Within r2SCAN with spin–orbit coupling, V3GeC [Cmcm, no. 63] (geometry optimized at the r²SCAN level, axis convention a < c < b) is found to have a G/A (ballistic) across (111) of 0.434 ×10¹⁵ S/m².

substitutional C (Ru site, 4.2 Å deep) in Ru/Si-terminated RuSi(110) (CsCl prototype) (C displaced from the lattice site after relaxation) was studied in rev-vdW-DF2 (remark: this method missed its lab check on pure metals), where its ΔE_sub for C replacing Ru, with μ(C) = E(CH4, gas) − 2 E(H2, gas) and μ(Ru) = E(solid Ru) per atom equals 4.91 eV.

Within DFT (r2SCAN), an O atom (bonded to 1 In, 1 Ga and 1 Zn; 2.68 Å from the defect) at interstitial H (charge -1; as a hydroxyl; nearest metals Zn at 2.4 Å, In at 2.7 Å, Zn at 2.8 Å, In at 2.9 Å and In at 2.9 Å) in amorphous InGaZnO4 of low density (5.24 g/cm³) (remark: such values missed their lab check; a learned potential made the glass; it may ionize in a larger cell; metals trap two of the electrons, and in HSE06 such forms are almost never as stable as charge +1) is found to have a ¹⁷O quadrupolar coupling constant C_Q of 4.88 MHz and an asymmetry ηQ of the quadrupole coupling tensor of 0.09.

Lu-doped wurtzite GaN with Lu on 8.33% of cation sites ((0001) film, equibiaxial strain 0%, one SQS realization, cell contents Ga44Lu4N48) was studied in DFT (LDA) (remark: not checked against measurements), where its static dielectric constant in the c-plane, strain-clamped equals 10.01 and its c-axis static dielectric constant, strain-clamped equals 11.28.

One Ar atom in TiO2 with an amorphous structure (guest in the most stable position of one cell, its centre 2.11 Å from the nearest atom of the empty glass, nearest guest–host pair Ar–O at 2.61 Å) was studied in r2SCAN+rVV10 (remark: not checked against measurements; a learned potential made the glass), where its energy of solution from the gas phase (negative if energetically favourable) equals 1.14 eV and its ZPE correction to E_sol equals 0.03 eV.

The reaction HfCl4 → HfCl3* + Cl* at a full inhibitor layer of diethyl disulfide (bound by Et2S2 → 2 C2H5S*; 2.5 per nm²), less one molecule per cell, on bare Ru(0001) surface (supercell area 1.57 nm², p_gas = 10 Pa) was studied in transition-state theory on optB88-vdW//r2SCAN+rVV10 (remark: not checked against measurements; from a constrained structure, not a true saddle; the inhibitors move aside, over an unknown barrier; with estimated vibrations), where its Arrhenius activation energy for reaction from the adsorbed state (250 °C) equals 0.29 eV, its log10 of the first-order rate constant for reaction of the adsorbed species, in s⁻¹, at 250 °C equals 10.3, its log10 of the back-reaction rate constant in s⁻¹ at 250 °C equals 10.4 and its log10 of the site-normalized forward reaction rate in s⁻¹ at 250 °C, treating the reaction as irreversible equals 4.1.

Within r2SCAN+rVV10, O2 adsorbed on an α-cristobalite SiO2(101) slab carrying 4.9 F per nm² (undissociated, 0.61 molecules/nm²) is found to have an adsorption-induced deformation energy of the surface of 0.00 eV, an adsorbate strain energy (distortion/interaction analysis) of 0.00 eV, an interaction energy of the strained adsorbate and surface in the distortion/interaction analysis of -0.15 eV, a non-local van der Waals contribution to the adsorption energy of -0.09 eV, a ΔZPE_ads of 0.02 eV and a highest harmonic vibrational frequency of the adsorbate of 1619 1/cm.

Within HSE06 ΔSCF on r2SCAN+rVV10 geometries, a C atom (in C5H7O2; bonded to 2 C and O) of reacted acetylacetone (enol) (split into C5H7O2 (on Al and N) and H (on N)) on bare (10-10) face of AlN (adsorbate coverage of 1.08 per nm²) (remark: not checked against measurements; other products may be lower) is found to have a shift in carbon 1s binding energy from that of carbon bonded to O and 2 C in gaseous acetylacetone at heavy-atom distances of 1.31, 1.38 and 1.49 Å of -2.67 eV.

Within r2SCAN on r2SCAN+rVV10 geometries, a surface Ir atom (bonded to H and 9 Ir; level with the adsorbate-free surface's top heavy atom; one of 2 alike) beside reacted SiH(NMe2)3 (split into C6H18N3Si (on Ir) and H (on Ir)) on pristine Ir(111) (adsorbate coverage of 0.98 per nm²) (remark: other products may be lower) is found to have an atoms-in-molecules (AIM) charge on Ir in the ground state of -0.05 e and a net Bader charge of the core-ionized iridium atom, core-hole charge included of -0.20 e.

Within DFT (r2SCAN), an O atom (bonded to 4 In at 2.11 to 2.36 Å) in glassy In2O3 (quenched structure 4, no defects) (remark: such values missed their lab check; a learned potential made the glass) is found to have a ¹⁷O quadrupolar coupling constant C_Q of -1.86 MHz and an asymmetry ηQ of the quadrupole coupling tensor of 0.32.

An O atom (bonded to C, and to Al of the surface) of intact adsorbed MeCHO on am-Al2O3 with a surface OH concentration of 7.2 per nm² (adsorbate coverage of 0.90 per nm²) was studied in r2SCAN ΔSCF on r2SCAN+rVV10 geometries (remark: not checked against measurements; one small patch, and a learned potential made the glass; the surface is metastable, as it has a lower form; at best metastable, as a reacted form is lower), where its initial-state part of the O 1s shift (relative to O bonded to C in gaseous MeCHO) equals 1.82 eV.

Within rev-vdW-DF2//r2SCAN+rVV10, the reaction Hf(hfac)* + 3 Cl* → Hf vacancy + HfCl3(hfac)(g) at a top Hf atom (originally bonded to 4 O and 3 Cl) on chlorinated m-HfO2(-111) with 9.2 Cl/nm² (1.31 nm² supercell) (remark: not checked against measurements; includes the strain of a crowded layer; may include a rearrangement of the surface) is found to have a desorption energy of the etching product of 1.65 eV.

Within r2SCAN-D4//PBE0-D3(BJ), the gas-phase reaction AlH2(tBu) → AlH + isobutane (remark: not checked against measurements) is found to have a single-step barrier height in enthalpy at 298 K of 198.8 kJ mol⁻¹.

Within r2SCAN+rVV10, the reaction Zr(acac)3* + F* + Sn(acac)2(g) → Zr(acac)4* + SnF(acac)(g) at a top Zr atom (originally bonded to 6 F) on (-111) surface of β-ZrF4 (1.80 nm² supercell) (remark: not checked against measurements; a state may be metastable) is found to have a ligand uptake energy (negative = exothermic) of 0.23 eV.

Within HSE06 + Boltzmann transport with a constant mean free path, Pd5ZnP [P4/mmm] (r2SCAN structure) (remark: the same calculation in r2SCAN missed its lab check) is found to have a 295 K ordinary Hall coeff. (low field, B along a, − for electrons, + for holes) of 3.92 ×10⁻¹⁰ m³/C, a weak-field ordinary Hall constant at 295 K for a c-axis field (positive if hole-like) of -0.639 ×10⁻¹⁰ m³/C and an orientationally averaged weak-field ordinary Hall coefficient at 295 K of 2.40 ×10⁻¹⁰ m³/C.

Within scalar-relativistic r2SCAN, the Na + Cs system (two neutral atoms in free space) (for the lowest-energy unrestricted determinant found) is found to have a Nα − Nβ at R = 2 Å of 0.00, a Nα − Nβ at R = 2.2 Å of 0.00, a Nα − Nβ at R = 2.4 Å of 0.00, a Nα − Nβ at R = 2.6 Å of 0.00, a Nα − Nβ at R = 2.8 Å of 0.00 and a Nα − Nβ at R = 3 Å of 0.00.

Within ωB97M-V//r2SCAN+rVV10, the reaction InBr* + F* + HBr(g) → InBr2* + HF(g) at a top In atom (originally bonded to 6 F) on InF3 (01-12) surface (1.17 nm² supercell) (remark: not checked against measurements; a state may be metastable) is found to have a ligand uptake energy (negative = exothermic) of -0.08 eV.

Within HSE06 at r2SCAN's lattice, the complex formed by the C self-interstitial and a C-on-Si antisite defect (C_i–C_Si) in 4H-SiC [P63mc, no. 186] (polytype 4H, total charge Q = -1, local symmetry Cs) is found to have a minimum C-C bond distance at the defect site of 1.432 angstrom.

Within hybrid DFT (HSE06), the complex formed by the Fe interstitial and a substitutional In impurity (Fe_i–In_Si) in c-Si (charge +1, spin 2, about Cs symmetry, nucleus: Si with 4 Si at 2.34 to 2.40 Å and 1 Fe at 2.84 Å, 2.84 Å from the atom with the most spin, mean of 2 alike) (remark: the isotropic part lacks core polarization) is found to have a smallest-magnitude principal value of the ²⁹Si hyperfine tensor of -2.86 MHz, a ²⁹Si principal hyperfine coupling constant (intermediate in magnitude) of -3.91 MHz and a largest-magnitude principal component of A(²⁹Si) of -5.32 MHz.

Within DFT (r2SCAN), an In atom (bonded to 6 O; 2.78 Å from the defect) at interstitial H (charge -1; as H on metal; nearest metals In at 1.8 Å, Ga at 1.9 Å, In at 2.8 Å, In at 3.0 Å and In at 3.2 Å) in amorphous In-Ga-Zn oxide (In:Ga:Zn = 3:1:1) (remark: not checked against measurements; a learned potential made the glass; usually not the lowest form at this charge; without the cell's charged background, about 0.2 eV higher per unit of positive charge; with the core hole its sign may differ) is found to have an initial-state chemical shift of the In 1s binding energy from its mean in the defect-free film of -0.42 eV and an initial-state contribution to the In 1s binding energy shift, referenced to the same atom with no defect present of 0.08 eV.

Within scalar-relativistic r2SCAN, the Ga + Hf system (two neutral atoms in free space) (for the lowest-energy unrestricted determinant found) is found to have a Nα − Nβ at R = 0.35 Å of 3, a Nα − Nβ at R = 0.4 Å of 1, a Nα − Nβ at R = 0.45 Å of 1, a Nα − Nβ at R = 0.5 Å of 1, a Nα − Nβ at R = 0.6 Å of 3 and a Nα − Nβ at R = 0.7 Å of 3.

Within B3LYP-D4/C-PCM with no outer waters, [Zn(C2H6O2)(H2O)4]²⁺(aq) (octahedral, singlet, ligand bound by 2 alcohol OH, protonated at coordinated alcohol O ×2; ligand, in any protonation state: ethylene glycol) is found to have a length of the O–H bond to the most positive H atom of 0.972 angstrom, a zero-point vibrational energy of 485.4 kJ mol⁻¹ and a coordination number of the Zn center of 6.

Within r2SCAN+rVV10, Al(NMe2)3 adsorbed on bare Co(0001) (undissociated, 0.68 molecules/nm²) is found to have a shortest adsorbate–surface Al–Co distance of 2.58 angstrom, a shortest adsorbate–surface N–Co distance of 2.10 angstrom, a largest change in Al–N bond distance upon adsorption of 0.130 angstrom and a largest change in C–N bond distance upon adsorption of 0.025 angstrom.

The reaction O-H* + MoO2(acac)2 → O-MoO2(acac)* + Hacac (MoO2(acac)2 = bis(acetylacetonato)dioxomolybdenum) on β-Si3N4(0001) with 6.0 × 10¹⁴ cm⁻² OH and 6.0 × 10¹⁴ cm⁻² NH (surface cell area 1.50 nm²) was studied in ωB97M-V//r2SCAN+rVV10 (remark: r2SCAN+rVV10 missed its lab check on barriers; the slab has a lower form), where its activation barrier from the adsorbed state equals 0.65 eV and its energy of the transition state with respect to the separated reactants equals -0.73 eV.